Simulation summary

| Compound | Symmetry | System | Functional | Remark | Result |
|---|---|---|---|---|---|
| BaMg10Ag2 | Fmmm | (012) surface | r²SCAN | - | work function 3.5 eV |
| W₅Ge₃ | I4/mcm, tetragonal | - | r2SCAN, from the optical spectrum | - | plasma energy of the free electrons 3.33 eV |
| CuPt-ordered In₂SbAs | R3m, rhombohedral | - | r²SCAN | - | volume 32 Å³ per atom |
| ZrBa₄O₆ | R3̄c, rhombohedral | - | r²SCAN | - | lattice thermal conductivity in its best direction at 300 K by the Boltzmann equation in r2SCAN 2.69 W/(m K) |
| Th₃CeO₈ | R3̄m, rhombohedral | temperature: 300 | Boltzmann equation in the hybrid HSE06 | - | mean lattice thermal conductivity at 300 K by the Boltzmann equation in HSE06 9.24 W/(m K); lattice thermal conductivity in its worst direction at 300 K by the Boltzmann equation in HSE06 8.93 W/(m K); ratio of the best direction's lattice thermal conductivity to the worst's at 300 K by the Boltzmann equation in HSE06 1.05; mean width of the phonons, as a share of their frequency, at 300 K by the Boltzmann equation in HSE06 2.40 %; share of the lattice thermal conductivity that is tunnelling between modes at 300 K by the Boltzmann equation in HSE06 9.92 % |
| Sn₂TeS | P2₁/m, monoclinic | - | HSE06 with spin-orbit coupling | - | excess of the least direct gap over the band gap by HSE06 with spin-orbit coupling 0.05 eV; narrowing of HSE06's band gap by spin-orbit coupling 0.05 eV |
| InAu₆Li₂ | P4₂/mnm, tetragonal | - | r²SCAN | - | bulk modulus 108 GPa |
| B3 MgS | - | - | G0W0 from r2SCAN, with spin-orbit coupling where it matters, averaged at 300 K, over all directions | - | mean hole mass by G0W0 1.764 mₑ |
| NiDy₂As₂ | P6₃/mmc, hexagonal | - | r²SCAN | - | formation energy -1.4 eV per atom |
| Be₂NbZr | Amm2, orthorhombic | - | r²SCAN | - | bulk modulus 129 GPa |
| WFe₂O₆ | P4₂/mnm, tetragonal | temperature: 300 | r2SCAN+U | without scattering by spins | lattice thermal conductivity in its best direction at 300 K by the Boltzmann equation in r2SCAN+U 7.42 W/(m K); mean lattice thermal conductivity with one isotope of each element at 300 K by the Boltzmann equation in r2SCAN+U 7.23 W/(m K); lattice thermal conductivity along a at 300 K by the Boltzmann equation in r2SCAN+U 7.42 W/(m K); lattice thermal conductivity along b at 300 K by the Boltzmann equation in r2SCAN+U 7.42 W/(m K); lattice thermal conductivity along c at 300 K by the Boltzmann equation in r2SCAN+U 6.74 W/(m K) |
| KO₃ | I4/mcm, tetragonal | - | derived from displacements and Berry phases for the dielectric response (r2SCAN) | - | lowest polar vibration 125 cm⁻¹ |
| AlZr₄Ge₇ | I4̄m2, tetragonal | - | r²SCAN | - | density 6.86 g/cm³; energy above competing phases -3 meV/atom; cohesive energy 5.09 eV/atom; states at Fermi level 0.19 per eV per atom |
| NaSmSe2 | R-3m | - | r²SCAN | 4f moments left out | net magnetic moment 0.0 μB per atom |
| GaNi₂(112̄4) surface | P6₃/mmc, hexagonal | NM calculation | r²SCAN | - | surface energy 1.9 J/m² |
| ZnMgTeSe | R3m, rhombohedral | - | r²SCAN | - | calculated band gap 2.2 eV |
| Sn₂ZnCdAs₄ | I4̄, tetragonal | - | HSE | - | calculated least direct gap 0.51 eV |
| In₂Zn₃Se₆ | R3, rhombohedral | - | HSE | - | net magnetic moment 0.0 μB per atom |
| BeCu₂GeTe₄ | I4̄2m, tetragonal | temperature: 300 | Boltzmann equation in the hybrid HSE06 | k-mesh untested | mean lattice thermal conductivity at 300 K by the Boltzmann equation in HSE06 12.02 W/(m K); lattice thermal conductivity in HSE06 at 300 K in the worst direction 9.64 W/(m K); ratio of the lattice thermal conductivity in HSE06 at 300 K in the best direction to that in the worst 1.37 |
| ZnCd₂Se₂S | Cmc2₁, orthorhombic | - | r2SCAN+rVV10 | - | bulk modulus 62 GPa |
| ScS₂ | Immm, orthorhombic | - | r²SCAN | - | volume 19 Å³ per atom |
| Ga₄Ta₂C₅ | R3̄m, rhombohedral | - | r²SCAN | - | net magnetic moment 0.0 μB per atom |
| CdCu₂SiSe₃S | Cm, monoclinic | - | strained cells' levels (r2SCAN, without spin-orbit coupling) | - | electrons' deformation potential 5.9 eV |
| Zn2SeS | P-4m2 | (112) surface | r²SCAN | - | surface energy 0.5 J/m² |